Computed values

We ran a mean-field microkinetic model on optB88-vdW//rev-vdW-DF2 (worse than guessing on published processes) on thermal ALD of PtSi on Si-terminated PtSi(011) (axes b < a < c) from Pt(CH3)2(cod), then SiH3CH3 (doses: 10 Pa for 2 s then 100 Pa for 10 s, with 5 s purges, cod: 1,5-cyclooctadiene) (remark: this model missed its lab check; growth from the precursor alone may be false; the model has no sink for the precursor's carbon, so any that stays limits growth; saturation is unsure, as dense layers rebuild the surface; no growth of PtSi, with solid C favoured; that may be false, as this functional puts deposition too far uphill; not yet steady) and found that its net Pt growth per cycle (300 °C) is 0.00 atoms/nm² and its net Si growth per cycle (300 °C) is 0.00 atoms/nm².